crystal & method & remark & internal Al-I bond length of the adsorbate [angstrom] \\
\hline
AlH(CH3)2I on the mixed aluminum/scandium-terminated Al3Sc (111) surface & rev-vdW-DF2 & some starts fell apart, so it may be short-lived & 2.67 \\